{"compound": "amorphous Si3N4 with 4.3 NH2 and 4.3 NH per nm²", "system": "reaction N-H* + Ge2H6 → N-GeH2(GeH3)* + H2, 1.16 nm² cell", "method": "HSE06-D3(BJ)//r²SCAN+rVV10", "remark": "r2SCAN+rVV10 missed its lab check on barriers; its edge-sharing tetrahedra may be unusually reactive; one patch of a glass that a learned potential made; the slab has a lower form", "activation barrier (from the adsorbed state) [eV]": 1.90, "transition-state energy (relative to the separated reactants) [eV]": 1.24}